{"formula": "Co3Fe2Zn", "sg": "P-3m1", "xc": "MACE-MPA-0 (machine-learned potential)", "lowest optical phonon at the zone centre (negative if imaginary) [cm⁻¹]": 90.62}